Calculated properties

crystal, system, method, remark, "Si 2p XPS peak position in binding energy (EF = 0, calibrated to one measured peak) [eV]"
metal-insulator-metal stack of amorphous HfO2 and amorphous SiO2 with TiN(001) electrodes (oxygen excess of 1.7 nm⁻²), Si atom (bonded to 3 O at 1.66 to 1.69 Å and 1 Ti at 2.87 Å; 1.1 Å from the defect's centre; 3.0 Å into the amorphous SiO2 from the electrode's outer plane) at an O vacancy (2.0 Å into the amorphous SiO2 from the electrode's outer plane) in a stack, r2SCAN ΔSCF, "atoms' shifts narrowly missed their lab check; one small model of the interface; the stack has a lower, rebuilt form; the oxide's binding energies are probably too high", 101.20